Simulation summary

## ordered Sn$_{0.75}$Ge$_{0.25}$O$_2$ (Immm), Se$_{Ge}$
the study of a defect in HSE06 (with r2SCAN's lattice and size correction) results
HSE06 donor charge transition level below the conduction band minimum: 1.29 eV
deepest defect level from the nearest band edge (HSE06): 1.29 eV